{"formula": "I-gold(I) bromide", "sg": "I4₁/amd", "xc": "r2SCAN+rVV10", "electron mass (in the ab plane) [m_e]": 0.22, "electron mass (along c) [m_e]": 0.18}
{"formula": "Ba₂Ag₂ThSe₅", "sg": "C2/m", "xc": "r2SCAN+rVV10", "electron mass (at 5° from [10−1]) [m_e]": 0.41, "electron mass (along b) [m_e]": 0.44, "electron mass (at 16° from [101]) [m_e]": 1.5}
{"formula": "SrLaMnSbO₆", "sg": "Pc", "xc": "r2SCAN+U", "electron mass (along b) [m_e]": 0.48, "electron mass (at 15° from the normal to the ab plane) [m_e]": 0.57, "electron mass (at 15° from a) [m_e]": 0.59}
{"formula": "Ra₂HfS₄", "sg": "I4/mmm", "xc": "r2SCAN+rVV10", "electron mass (in the ab plane) [m_e]": 0.20}